Calculated properties

| Compound | Case | Functional | Remark | Result |
|---|---|---|---|---|
| non-crystalline Zn2SiO4 | reaction Zn-O + CH3OH → Zn-OCH3 + H-O of one molecule with one Zn-O bond, at one 2.01 Å bond picked as typical, with the attacked Zn bonded to 4 O, and the leaving O to 1 Si and 3 Zn at angles of 95°, 123° and 135° to the bond | transition-state theory on r²SCAN+rVV10 | not checked against measurements; a learned potential made the glass; other bonds change too; the search is unsure in glasses with a metal; includes the molecule's move from another atom, where it may react more easily; no tunnelling or back reaction | log10(k/s⁻¹) at 400 °C, with the molecule already next to the bond 0.5; log10(k/s⁻¹) at 900 °C, with the molecule already next to the bond 5.7 |
| a-InGaO (In:Ga = 3:1) | hydroxyl's O at interstitial H (charge +1) | r²SCAN with half a core hole | such values missed their lab check; a learned potential made the glass; some sites aren't minima in HSE06; some sites include a lasting rearrangement of the glass | O K-edge onset shift relative to the same atom without the defect, averaged over the 9 sites bonded to 2 In and 1 Ga 2.06 eV; per-atom defect-induced shift of the O K-edge onset, averaged over the 17 O sites coordinated by 3 In 2.01 eV; O K-edge onset shift relative to the same atom without the defect, averaged over the 3 sites bonded to 1 In and 1 Ga 2.07 eV; site-averaged oxygen K-edge X-ray absorption centroid shift (33 sites, each referenced to the same atom without the defect) 1.44 eV; minimum signed shift among 33 sites of the O K-edge NEXAFS centroid from that of the same atom in the defect-free cell 1.02 eV; O K-edge XANES centroid shift vs. the same atom without the defect (max of 33 sites) 2.02 eV |